Relaxed structures from a DFT study of an O vacancy near the interface of Al2O3 on Ga-terminated GaAs(001)

They can include metastable forms and reference structures, such as a clean host or a free molecule. Learned potentials proposed many of the starting structures, and made any amorphous part.

A periodic cell (Al56As48Ga56H2O94, charge +2), relaxed in HSE06:
256
Lattice="11.3358 0 0 0 11.3358 0 -0.0466 0.1965 31.2178" pbc="T T T"
Ga 8.573 8.657 0.185
Ga 8.399 2.576 0.319
O 1.621 4.02 0.26
Ga 2.604 8.762 0.324
Ga 0.184 11.183 0.304
Ga 5.246 0.493 0.469
Ga 2.837 2.935 1.04
As 6.798 7.261 1.239
As 9.751 4.372 1.315
As 1.212 7.148 1.506
As 4.338 4.657 1.719
As 4.102 10.087 1.702
As 9.861 10.071 1.686
As 6.915 1.533 1.837
As 1.296 1.336 1.899
Ga 8.247 5.852 2.766
Ga 5.64 8.614 2.947
Ga 11.17 2.973 2.975
Ga 2.677 5.845 3.047
Ga 11.236 8.582 3.059
Ga 8.443 0.074 3.174
Ga 5.66 3.135 3.205
Ga 2.744 0.035 3.291
As 9.746 7.142 4.347
As 1.27 4.377 4.413
As 4.136 7.281 4.419
As 4.177 1.607 4.498
As 9.802 1.6 4.485
As 7.086 4.524 4.506
As 6.961 10.007 4.484
As 1.287 9.947 4.572
Ga 11.19 5.791 5.847
Ga 11.228 0.131 5.9
Ga 5.589 0.155 5.915
Ga 2.698 2.981 5.9
Ga 8.415 3.003 5.932
Ga 5.536 5.864 5.873
Ga 8.405 8.575 5.87
Ga 2.759 8.601 5.961
As 1.314 1.533 7.319
As 7.002 1.567 7.323
As 4.153 4.4 7.281
As 9.835 4.39 7.334
As 1.299 7.178 7.304
As 6.975 7.214 7.325
As 9.817 10.022 7.282
As 4.165 10.063 7.324
Ga 8.426 0.115 8.718
Ga 11.232 2.948 8.748
Ga 5.558 2.978 8.734
Ga 2.74 5.79 8.73
Ga 11.251 8.63 8.736
Ga 2.739 0.115 8.756
Ga 8.393 5.785 8.75
Ga 5.583 8.649 8.755
As 4.168 1.532 10.147
As 1.338 4.357 10.124
As 9.82 7.212 10.14
As 7.025 10.054 10.147
As 9.828 1.509 10.166
As 6.988 4.363 10.178
As 4.15 7.224 10.154
As 1.336 10.027 10.189
Ga 2.722 2.928 11.546
Ga 11.268 5.791 11.52
Ga 5.616 0.128 11.564
Ga 11.261 0.12 11.617
Ga 8.381 2.892 11.599
Ga 5.578 5.819 11.579
Ga 2.76 8.614 11.645
Ga 8.423 8.628 11.58
As 9.88 4.329 12.9
As 4.134 4.352 12.918
As 1.354 1.544 13.034
As 1.314 7.147 13.015
As 6.978 7.263 13.008
As 9.86 10.002 13.024
As 4.241 10.065 13.007
As 6.971 1.493 13.081
Ga 8.463 5.759 14.228
Ga 2.864 0.17 14.42
Ga 5.467 2.971 14.405
Ga 11.257 2.995 14.428
Ga 2.74 5.683 14.396
Ga 11.309 8.617 14.463
Ga 5.588 8.668 14.537
Ga 8.416 11.347 14.468
As 6.987 4.441 15.6
As 9.86 1.497 15.792
As 9.832 7.072 15.769
As 4.083 7.151 15.77
As 1.591 9.958 15.782
As 4.099 1.643 15.991
As 1.359 4.314 15.953
As 7.095 9.984 16.068
Ga 8.171 2.84 16.911
Ga 0.208 0.182 16.968
Ga 5.663 5.869 17.066
Ga 5.755 0.359 17.25
Ga 0.122 5.986 17.263
Ga 8.278 8.075 17.335
Ga 2.759 8.368 17.471
Ga 2.361 2.689 17.602
O 6.937 1.742 17.918
O 6.678 7.279 17.905
O 0.989 7.624 17.886
H 4.979 4.906 18.105
O 1.258 1.241 18.189
O 11.117 10.434 18.418
O 8.618 3.646 18.486
O 4.235 8.364 18.687
O 4.723 11.13 18.696
O 9.55 8.024 18.8
Al 11.244 8.729 18.78
O 11.185 5.058 18.856
O 2.781 3.768 19.113
O 2.136 9.957 19.375
Al 7.485 2.413 19.529
Al 5.924 7.733 19.53
Al 1.061 11.332 19.572
Al 9.913 3.899 19.704
Al 3.779 9.631 19.856
Al 1.26 4.726 19.997
Al 5.22 0.565 20.138
Al 4.376 3.729 20.129
O 6.285 3.746 20.095
O 6.923 0.675 20.341
O 5.223 6.226 20.306
O 2.048 6.424 20.283
O 7.477 7.008 20.314
O 9.062 2.321 20.385
O 0.268 3.182 20.361
Al 9.025 7.698 20.533
O 6.091 9.298 20.524
O 0.007 8.513 20.58
O 4.374 2.026 20.709
Al 6.99 5.359 20.732
O 8.962 4.975 20.845
O 10.906 11.273 20.784
O 1.842 0.918 21.02
Al 3.656 6.555 21.057
O 8.809 9.381 21.055
Al 7.389 10.457 21.236
O 4.223 10.88 21.248
Al 0.765 7.059 21.341
O 3.781 8.361 21.25
Al 9.742 1.117 21.358
O 3.498 4.635 21.373
O 0.266 5.356 21.555
Al 10.454 9.771 21.575
Al 0.905 2.248 21.669
Al 3.379 1.07 21.849
O 9.858 7.2 22.135
Al 5.042 9.25 22.238
O 8.606 0.212 22.257
Al 9.947 5.335 22.333
O 6.716 5.211 22.503
O 10.792 1.828 22.627
O 2.173 2.79 22.813
O 6.5 10.304 22.877
O 3.635 6.485 23.004
O 1.174 7.659 22.972
Al 3.115 4.46 23.085
O 6.023 7.861 23.128
O 6.681 2.059 23.218
Al 7.254 3.751 23.345
O 9.05 3.855 23.273
O 10.818 9.641 23.319
O 3.999 0.868 23.514
Al 5.457 6.159 23.452
Al 7.654 0.319 23.746
Al 10.826 7.622 23.738
O 3.741 9.409 23.655
O 4.691 4.368 23.83
Al 2.756 7.885 23.758
Al 9.841 2.446 23.973
O 10.659 5.845 23.995
Al 7.115 8.844 24.169
O 1.506 0.691 24.259
Al 5.37 1.656 24.3
O 2.039 4.436 24.546
Al 0.403 10.67 24.477
Al 3.093 10.895 24.498
Al 1.526 2.58 24.582
O 8.255 10.177 24.603
O 8.763 1.391 24.842
O 8.574 7.779 24.904
O 11.138 3.096 24.967
O 6.923 4.083 25.024
O 1.776 9.745 25.123
O 6.427 0.478 25.228
O 5.527 6.253 25.243
Al 10.82 4.82 25.352
O 2.355 7.187 25.471
O 11.042 8.161 25.512
Al 9.507 9.354 25.488
O 4.78 2.625 25.637
Al 5.156 4.434 25.583
O 6.071 8.973 25.699
O 10.616 10.775 25.81
Al 2.223 5.457 25.958
O 3.98 11.376 26.007
Al 1.36 8.46 26.246
O 9.305 5.149 26.306
Al 7.835 1.021 26.41
O 2.03 2.301 26.354
Al 5.608 10.529 26.396
Al 7.741 4.237 26.498
Al 5.868 7.404 26.488
Al 3.7 1.724 26.621
Al 8.923 7.185 26.601
O 3.678 4.833 26.728
O 0.587 5.246 26.7
O 7.955 2.638 27.099
O 9.011 9.005 27.154
O 6.146 4.653 27.399
O 7.34 6.876 27.404
Al 10.533 11.021 27.544
O 6.643 11.459 27.635
Al 0.861 2.293 27.745
O 4.573 7.166 27.672
O 9.056 0.582 27.833
O 2.122 8.932 27.858
O 0.694 0.552 28.004
O 10.678 3.188 28.015
O 9.991 6.921 28.001
O 4.834 9.786 27.95
Al 10.498 5.201 28.073
O 4.342 1.689 28.246
Al 4.524 5.418 28.201
Al 9.026 2.701 28.494
Al 3.763 8.488 28.488
O 11.074 9.691 28.549
Al 7.165 5.575 28.635
O 8.62 4.562 28.747
Al 9.702 8.574 28.82
Al 4.884 11.34 28.763
Al 1.429 10.364 28.919
O 1.906 2.878 29.057
Al 7.721 11.394 29.197
O 3.049 11.26 29.295
Al 3.124 1.698 29.55
O 3.294 5.337 29.485
O 0.225 5.414 29.524
O 5.777 5.753 29.624
O 8.435 9.813 29.72
Al 1.753 4.541 29.839
O 8.36 1.844 29.909
O 6.045 11.47 30.089
O 3.688 8.037 30.235
H 10.907 0.853 30.311
O 9.763 7.711 30.472
O 1.273 10.052 30.695
Ga 4.513 6.31 30.881
O 3.906 1.982 31.066
Ga 10.888 6.29 31.102

A periodic cell (Al56As48Ga56H2O94, charge +1, net moment 1 μB), relaxed in HSE06:
256
Lattice="11.3358 0 0 0 11.3358 0 -0.0466 0.1965 31.2178" pbc="T T T"
Ga 7.918 2.938 0.019
O 1.591 4.044 0.24
Ga 8.628 8.727 0.163
Ga 2.603 8.757 0.341
Ga 0.192 11.214 0.297
Ga 5.247 0.53 0.502
Ga 2.842 2.993 0.992
As 9.67 4.35 1.311
As 6.871 7.401 1.34
As 1.195 7.142 1.491
As 4.356 4.695 1.697
As 4.064 10.13 1.717
As 9.873 10.114 1.701
As 6.933 1.615 1.797
As 1.292 1.396 1.886
Ga 8.299 5.807 2.796
Ga 11.136 3.038 2.929
Ga 2.674 5.854 3.025
Ga 11.239 8.588 3.043
Ga 5.575 8.705 3.011
Ga 8.411 0.152 3.128
Ga 5.628 3.144 3.176
Ga 2.708 0.084 3.296
As 1.262 4.398 4.408
As 9.732 7.179 4.357
As 4.112 7.296 4.432
As 4.156 1.638 4.51
As 9.798 1.638 4.468
As 7.049 4.529 4.511
As 6.969 10.068 4.491
As 1.264 9.975 4.571
Ga 11.185 5.813 5.837
Ga 5.571 0.193 5.916
Ga 11.203 0.165 5.889
Ga 2.68 3.01 5.901
Ga 8.404 3.027 5.919
Ga 5.527 5.885 5.876
Ga 8.392 8.61 5.871
Ga 2.738 8.633 5.96
As 1.295 1.558 7.321
As 6.99 1.598 7.328
As 4.137 4.426 7.29
As 9.822 4.415 7.331
As 1.282 7.206 7.308
As 6.963 7.243 7.328
As 4.152 10.091 7.328
As 9.803 10.054 7.288
Ga 8.409 0.142 8.719
Ga 5.545 3.005 8.737
Ga 11.216 2.973 8.746
Ga 2.725 5.818 8.73
Ga 8.382 5.809 8.747
Ga 11.233 8.657 8.737
Ga 2.723 0.145 8.756
Ga 5.566 8.673 8.755
As 1.323 4.383 10.126
As 9.804 7.237 10.148
As 9.814 1.534 10.172
As 4.154 1.561 10.155
As 6.977 4.389 10.184
As 4.136 7.247 10.162
As 1.323 10.051 10.193
As 7.008 10.078 10.15
Ga 11.254 5.814 11.523
Ga 5.599 0.148 11.567
Ga 11.249 0.143 11.619
Ga 8.368 2.914 11.602
Ga 2.709 2.962 11.551
Ga 5.566 5.842 11.585
Ga 2.744 8.638 11.648
Ga 8.401 8.652 11.584
As 9.868 4.349 12.907
As 4.12 4.384 12.935
As 1.345 1.568 13.035
As 1.303 7.165 13.021
As 6.958 7.287 13.021
As 9.845 10.022 13.026
As 4.229 10.082 13.015
As 6.959 1.509 13.086
Ga 8.447 5.78 14.23
Ga 2.85 0.189 14.42
Ga 5.455 2.986 14.404
Ga 11.25 3.014 14.431
Ga 2.748 5.736 14.425
Ga 11.292 8.634 14.461
Ga 8.404 11.362 14.474
Ga 5.547 8.671 14.561
As 6.962 4.467 15.599
As 9.844 1.521 15.799
As 9.829 7.078 15.776
As 4.018 7.227 15.848
As 1.568 9.981 15.773
As 4.1 1.648 15.996
As 1.364 4.323 15.952
As 7.082 9.989 16.072
Ga 8.16 2.878 16.909
Ga 0.195 0.2 16.961
Ga 5.616 5.886 17.06
Ga 5.769 0.375 17.261
Ga 0.133 5.988 17.264
Ga 8.247 8.062 17.325
Ga 2.368 2.694 17.602
Ga 2.695 8.519 17.621
O 6.945 1.76 17.917
O 6.683 7.241 17.921
O 0.951 7.641 17.901
H 4.968 4.887 18.093
O 1.272 1.229 18.183
O 11.158 10.411 18.412
O 8.625 3.667 18.486
O 4.297 8.362 18.699
O 4.756 11.157 18.724
O 9.499 8.011 18.814
Al 11.165 8.704 18.771
O 11.201 5.058 18.857
O 2.793 3.779 19.104
O 2.256 9.934 19.257
Al 7.502 2.42 19.528
Al 5.912 7.705 19.537
Al 1.11 11.287 19.541
Al 9.934 3.902 19.698
Al 3.909 9.657 19.861
Al 1.284 4.728 20.005
O 6.299 3.744 20.098
Al 4.384 3.769 20.131
Al 5.224 0.62 20.167
O 6.932 0.696 20.344
O 5.204 6.185 20.309
O 2.057 6.443 20.274
O 9.091 2.314 20.358
O 0.294 3.178 20.353
O 7.449 6.999 20.35
O 6.079 9.306 20.507
Al 8.996 7.685 20.554
O 0.025 8.53 20.562
O 4.37 2.065 20.736
O 8.973 4.974 20.841
Al 7.006 5.336 20.753
O 10.923 11.258 20.762
O 1.864 0.877 20.991
Al 3.652 6.567 21.074
O 8.805 9.376 21.052
Al 7.385 10.461 21.23
Al 9.758 1.105 21.337
Al 0.764 7.064 21.326
O 3.807 8.372 21.252
O 4.24 10.909 21.261
O 3.455 4.636 21.375
O 0.275 5.356 21.538
Al 0.921 2.212 21.64
Al 10.455 9.768 21.569
Al 3.373 1.102 21.882
O 9.88 7.196 22.121
O 8.618 0.205 22.238
Al 9.963 5.322 22.332
Al 5.05 9.252 22.267
O 6.739 5.203 22.521
O 10.807 1.817 22.603
O 2.214 2.721 22.788
O 6.502 10.312 22.863
O 3.656 6.484 23.007
O 1.196 7.65 22.957
Al 3.142 4.433 23.092
O 6.038 7.859 23.125
O 6.694 2.062 23.245
O 9.062 3.841 23.269
O 10.843 9.621 23.3
Al 7.263 3.755 23.403
O 4.015 0.849 23.533
Al 5.473 6.152 23.463
Al 7.672 0.29 23.738
Al 10.859 7.609 23.732
O 3.752 9.394 23.667
O 4.721 4.357 23.83
Al 2.764 7.869 23.778
Al 9.85 2.422 23.958
O 10.681 5.832 23.976
Al 7.126 8.807 24.195
O 1.513 0.658 24.253
Al 5.391 1.624 24.322
O 2.041 4.4 24.517
Al 0.417 10.631 24.482
Al 3.107 10.878 24.516
Al 1.536 2.548 24.576
O 8.278 10.135 24.569
O 8.785 1.348 24.817
O 11.149 3.073 24.94
O 8.565 7.743 24.913
O 6.956 4.111 25.079
O 1.794 9.718 25.141
O 6.448 0.435 25.225
O 5.545 6.256 25.239
Al 10.822 4.799 25.336
O 2.344 7.158 25.466
O 11.055 8.146 25.498
Al 9.511 9.313 25.49
O 4.806 2.605 25.644
Al 5.18 4.428 25.605
O 6.083 8.958 25.715
O 10.618 10.734 25.797
Al 2.218 5.419 25.953
O 3.995 11.364 26.018
O 2.037 2.278 26.346
O 9.32 5.152 26.275
Al 1.37 8.43 26.268
Al 7.843 0.981 26.392
Al 5.617 10.509 26.429
Al 5.865 7.384 26.505
Al 3.713 1.718 26.63
Al 7.756 4.238 26.592
Al 8.902 7.139 26.606
O 3.698 4.825 26.655
O 0.585 5.211 26.683
O 7.933 2.593 27.053
O 8.999 8.979 27.148
O 6.089 4.628 27.44
O 7.325 6.832 27.422
Al 10.541 10.982 27.53
O 6.663 11.437 27.641
Al 0.849 2.245 27.732
O 4.554 7.166 27.657
O 9.095 0.589 27.787
O 2.128 8.899 27.885
O 0.708 0.498 27.97
O 10.656 3.13 27.963
O 9.988 6.903 27.99
O 4.83 9.771 27.968
Al 10.44 5.16 28.051
Al 4.425 5.427 28.211
O 4.321 1.662 28.261
Al 9.03 2.548 28.43
Al 3.773 8.461 28.528
O 11.072 9.653 28.54
O 8.568 4.526 28.593
Al 7.091 5.527 28.667
Al 9.695 8.544 28.808
Al 4.845 11.314 28.8
Al 1.422 10.335 28.93
O 1.832 2.8 29.086
O 3.068 5.311 29.241
Al 7.687 11.421 29.232
O 3.033 11.236 29.319
O 0.089 5.332 29.544
Al 3.094 1.68 29.562
O 5.702 5.814 29.644
O 8.432 9.83 29.705
O 8.294 1.78 29.846
Al 1.666 4.518 29.796
O 6.006 11.442 30.115
H 10.921 0.83 30.271
O 3.792 8.081 30.297
O 9.735 7.707 30.469
O 1.262 10.036 30.706
O 3.886 1.987 31.067
Ga 10.822 6.237 31.132
Ga 4.964 6.633 31.132

A periodic cell (Al56As48Ga56H2O94, charge +1, net moment 1 μB), relaxed in HSE06:
256
Lattice="11.3358 0 0 0 11.3358 0 -0.0466 0.1965 31.2178" pbc="T T T"
Ga 5.043 6.509 -0.002
Ga 8.055 2.83 0.086
Ga 8.661 8.748 0.13
O 1.647 4.085 0.214
Ga 2.62 8.764 0.318
Ga 0.208 11.217 0.277
Ga 5.255 0.518 0.478
Ga 2.876 3.013 0.964
As 9.684 4.383 1.286
As 6.907 7.462 1.38
As 1.208 7.154 1.485
As 4.361 4.714 1.727
As 4.07 10.138 1.713
As 9.889 10.129 1.69
As 6.913 1.617 1.805
As 1.316 1.415 1.851
Ga 8.3 5.833 2.802
Ga 11.148 3.024 2.921
Ga 2.672 5.864 3.036
Ga 11.252 8.601 3.035
Ga 5.585 8.736 3.036
Ga 8.43 0.159 3.126
Ga 5.623 3.175 3.194
Ga 2.713 0.103 3.285
As 1.251 4.409 4.404
As 9.746 7.193 4.356
As 4.118 7.31 4.437
As 4.163 1.647 4.512
As 9.806 1.647 4.468
As 7.067 4.541 4.518
As 6.977 10.099 4.503
As 1.275 9.99 4.563
Ga 11.186 5.824 5.846
Ga 5.575 0.212 5.933
Ga 11.214 0.17 5.893
Ga 2.68 3.018 5.899
Ga 8.416 3.038 5.928
Ga 5.534 5.896 5.881
Ga 8.399 8.623 5.873
Ga 2.744 8.648 5.964
As 1.301 1.566 7.324
As 7 1.613 7.337
As 4.141 4.434 7.287
As 9.83 4.424 7.341
As 1.289 7.217 7.31
As 6.969 7.253 7.33
As 4.158 10.1 7.334
As 9.81 10.063 7.291
Ga 8.415 0.149 8.728
Ga 5.548 3.014 8.744
Ga 2.732 5.826 8.735
Ga 11.237 8.662 8.745
Ga 2.728 0.151 8.765
Ga 11.224 2.978 8.756
Ga 8.385 5.817 8.756
Ga 5.569 8.678 8.763
As 1.332 4.389 10.13
As 9.822 1.537 10.18
As 4.161 1.565 10.162
As 6.979 4.395 10.191
As 9.808 7.241 10.155
As 4.14 7.252 10.169
As 1.327 10.056 10.198
As 7.014 10.081 10.154
Ga 11.261 5.816 11.532
Ga 5.602 0.143 11.578
Ga 11.254 0.144 11.633
Ga 8.371 2.917 11.61
Ga 2.717 2.967 11.56
Ga 5.569 5.846 11.598
Ga 8.403 8.654 11.595
Ga 2.742 8.638 11.66
As 4.123 4.39 12.946
As 9.871 4.353 12.911
As 1.352 1.572 13.04
As 1.303 7.165 13.036
As 6.961 7.291 13.033
As 9.853 10.014 13.036
As 4.229 10.076 13.023
As 6.969 1.502 13.089
Ga 8.464 5.792 14.242
Ga 2.853 0.186 14.428
Ga 5.464 2.981 14.401
Ga 11.252 3.016 14.435
Ga 2.748 5.737 14.445
Ga 11.284 8.621 14.491
Ga 8.412 11.349 14.485
Ga 5.529 8.652 14.581
As 6.979 4.462 15.585
As 9.857 1.51 15.801
As 9.831 7.062 15.825
As 1.566 9.978 15.779
As 3.997 7.223 15.89
As 4.109 1.651 15.988
As 1.351 4.325 15.96
As 7.079 9.972 16.077
Ga 8.199 2.897 16.905
Ga 0.208 0.198 16.982
Ga 5.615 5.852 17.049
Ga 5.799 0.394 17.238
Ga 0.156 5.978 17.335
Ga 8.211 8.038 17.352
Ga 2.384 2.71 17.599
Ga 2.652 8.565 17.685
O 6.981 1.772 17.905
O 0.908 7.674 17.917
O 6.673 7.179 17.965
H 5.018 4.8 18.06
O 1.292 1.227 18.19
O 11.173 10.406 18.443
O 8.696 3.672 18.481
O 4.311 8.355 18.683
O 4.799 11.197 18.715
Al 11.117 8.7 18.827
O 11.253 5.067 18.935
O 9.437 8.015 18.871
O 2.842 3.85 19.011
O 2.323 9.959 19.219
Al 7.552 2.412 19.512
Al 5.837 7.598 19.562
Al 1.131 11.274 19.55
Al 10.03 3.853 19.692
Al 4.01 9.715 19.809
Al 5.226 0.742 20.135
O 6.384 3.75 20.101
Al 4.394 3.989 20.097
Al 1.387 4.726 20.125
O 6.936 0.712 20.34
O 9.141 2.274 20.322
O 4.962 6.047 20.267
O 1.897 6.563 20.301
O 0.348 3.148 20.351
O 7.375 6.885 20.409
O 6.08 9.268 20.485
Al 8.912 7.665 20.59
O -0.007 8.566 20.607
O 4.368 2.183 20.723
Al 7.232 5.178 20.816
O 10.917 11.245 20.803
O 9.051 4.879 20.886
O 1.874 0.858 21
Al 3.486 6.665 21.044
O 3.82 8.42 21.2
O 8.756 9.333 21.151
Al 7.349 10.464 21.226
O 4.291 10.973 21.215
O 3.104 4.617 21.277
Al 9.752 1.091 21.36
Al 0.592 7.042 21.428
Al 10.426 9.766 21.622
Al 0.911 2.177 21.657
O 0.329 5.26 21.671
Al 3.395 1.141 21.847
O 9.923 7.105 22.068
O 8.59 0.207 22.247
Al 5.027 9.248 22.255
Al 10.012 5.236 22.403
O 6.778 5.176 22.544
O 10.787 1.823 22.62
O 2.185 2.691 22.819
O 3.571 6.499 22.925
O 6.485 10.293 22.873
Al 3.002 4.434 23.023
O 1.088 7.644 23.045
O 6.043 7.841 23.066
O 6.702 2.07 23.282
O 9.044 3.827 23.345
Al 5.409 6.148 23.327
O 10.787 9.633 23.362
O 4.003 0.803 23.494
Al 7.254 3.759 23.513
O 4.649 4.32 23.613
O 3.721 9.359 23.641
Al 7.686 0.306 23.769
Al 2.689 7.851 23.803
Al 10.696 7.585 23.854
Al 9.864 2.418 24.003
O 10.662 5.789 24.046
Al 7.141 8.838 24.097
O 1.518 0.625 24.277
Al 5.367 1.568 24.282
Al 0.42 10.603 24.516
Al 3.104 10.846 24.5
Al 1.561 2.511 24.597
O 2.064 4.391 24.558
O 8.26 10.145 24.587
O 8.82 7.769 24.706
O 8.782 1.359 24.846
O 11.189 3.034 24.964
O 5.294 6.232 25.092
O 6.447 0.45 25.234
O 6.825 4.168 25.165
O 1.8 9.688 25.165
Al 5.016 4.398 25.381
Al 10.898 4.751 25.399
O 4.709 2.596 25.525
O 2.372 7.143 25.505
Al 9.511 9.343 25.505
O 11.074 8.136 25.608
O 6.13 8.9 25.657
O 10.612 10.752 25.827
Al 2.276 5.41 26.002
O 4.027 11.329 25.989
Al 5.885 7.267 26.348
Al 1.388 8.405 26.311
Al 7.813 1.119 26.41
O 2.062 2.25 26.358
O 9.427 5.07 26.358
Al 5.671 10.463 26.403
Al 8.988 7.062 26.498
Al 3.731 1.68 26.603
Al 7.629 4.525 26.704
O 3.782 4.802 26.663
O 0.664 5.185 26.734
O 7.37 6.437 26.806
O 7.96 2.748 27.043
O 8.895 8.871 27.099
Al 10.568 11.053 27.547
O 6.674 11.466 27.633
O 4.714 7.136 27.671
O 9.097 0.647 27.781
Al 0.901 2.258 27.75
O 6.112 4.443 27.849
O 2.183 8.869 27.914
O 4.878 9.755 27.942
O 0.751 0.506 28.001
O 10.718 3.116 27.983
O 9.962 6.879 27.992
Al 10.446 5.146 28.076
O 4.356 1.646 28.225
Al 4.567 5.402 28.245
Al 9.07 2.595 28.406
Al 3.859 8.416 28.512
O 11.064 9.65 28.473
Al 9.68 8.52 28.746
O 8.686 4.455 28.804
Al 4.886 11.303 28.764
Al 1.456 10.314 28.909
O 1.897 2.82 29.088
O 3.143 5.339 29.205
Al 7.711 11.436 29.21
Al 7.019 4.739 29.343
O 3.074 11.23 29.313
Al 3.143 1.677 29.538
O 0.152 5.37 29.534
O 8.451 9.845 29.672
O 8.33 1.793 29.846
Al 1.736 4.557 29.766
O 5.775 5.839 29.819
O 6.032 11.449 30.1
H 10.91 0.832 30.263
O 3.84 8.093 30.304
O 9.773 7.741 30.451
O 1.268 10.036 30.682
O 3.929 2.003 31.047
Ga 10.856 6.271 31.086
